DFT results

compound  case  method  remark  E$_{t}$ − E$_{v}$ (+1/0), a-In$_{2}$O$_{3}$ [eV]
O vacancy with Mg in place of Hf beside it near the interface of amorphous HfO2 on amorphous In2O3  0.6 Å into the a-In$_{2}$O$_{3}$ from interface 1  HSE06  one site in one model; a metastable level; the glass itself may hold the carrier; a nearby site is lower; a lower state of another sort isn't counted; this method missed its lab check  1.12